{"compound": "MgPr2GeO6", "space_group": "R-3", "method": "HSE06 hybrid DFT", "remark": "4f moments left out", "magnetic moment [μB/atom]": 0.00}
{"compound": "lithium vanadyl silicate", "space_group": "P4/nmm", "method": "r2SCAN+U", "magnetic moment [μB/atom]": 0.00}
{"compound": "Zn2RhSc3", "space_group": "Cmmm", "method": "r2SCAN meta-GGA", "magnetic moment [μB/atom]": 0.00}
{"compound": "In4PdMg", "space_group": "I4/mcm", "method": "r2SCAN meta-GGA", "magnetic moment [μB/atom]": 0.00}
{"compound": "In2C3N6", "space_group": "R-3c", "method": "r2SCAN+rVV10", "magnetic moment [μB/atom]": 0.00}
{"compound": "CuErLi2Br6", "space_group": "C2", "method": "DFT (PBEsol)", "remark": "4f moments left out", "magnetic moment [μB/atom]": 0.00}
{"compound": "Y2Ga", "space_group": "Pnma", "method": "r2SCAN+rVV10", "magnetic moment [μB/atom]": 0.31}
{"compound": "Cu3IrLa2", "space_group": "R-3m", "method": "r2SCAN meta-GGA", "magnetic moment [μB/atom]": 0.00}
{"compound": "FeSbTe", "space_group": "P2_1/c", "method": "r2SCAN+rVV10", "magnetic moment [μB/atom]": 0.00}
{"compound": "zirconium", "space_group": "Fm-3m", "method": "r2SCAN meta-GGA", "magnetic moment [μB/atom]": 0.00}
{"compound": "FeY2SbO7", "space_group": "Imma", "method": "r2SCAN+U", "magnetic moment [μB/atom]": 0.00}
{"compound": "calcium difluoride", "space_group": "Pnma", "method": "r2SCAN meta-GGA", "magnetic moment [μB/atom]": 0.00}
{"compound": "BGGS", "space_group": "P1", "method": "r2SCANh", "magnetic moment [μB/atom]": 0.00}
{"compound": "BaNaTeF", "space_group": "P4/nmm", "method": "r2SCAN+rVV10", "magnetic moment [μB/atom]": 0.00}
{"compound": "NaNdW2O8", "space_group": "I-4", "method": "HSE06 hybrid DFT", "remark": "4f moments left out", "magnetic moment [μB/atom]": 0.00}
{"compound": "MgLa3O", "space_group": "Pm-3m", "method": "r2SCAN+rVV10", "magnetic moment [μB/atom]": 0.00}
{"compound": "SmPdHg", "space_group": "P-62m", "method": "r2SCAN+rVV10", "remark": "4f moments left out", "magnetic moment [μB/atom]": 0.00}
{"compound": "Sc4AsTe3", "space_group": "Cmmm", "method": "r2SCAN meta-GGA", "magnetic moment [μB/atom]": 0.00}
{"compound": "Al2Sr2O5", "space_group": "Ima2", "method": "HSE06 hybrid DFT", "magnetic moment [μB/atom]": 0.00}
{"compound": "ordered Hf2Cd0.5Zn0.5", "space_group": "Cmmm", "method": "r2SCAN meta-GGA", "magnetic moment [μB/atom]": 0.00}
{"compound": "Ga2Au2Li", "space_group": "Pmmn", "method": "r2SCAN+rVV10", "magnetic moment [μB/atom]": 0.00}
{"compound": "Ga2CuAgTe2S2", "space_group": "C2", "method": "r2SCAN+rVV10", "magnetic moment [μB/atom]": 0.00}
{"compound": "InCdAsS", "space_group": "R3m", "method": "r2SCANh", "magnetic moment [μB/atom]": 0.00}
{"compound": "CuPrSrSe3", "space_group": "Pnma", "method": "r2SCAN+rVV10", "remark": "4f moments left out", "magnetic moment [μB/atom]": 0.00}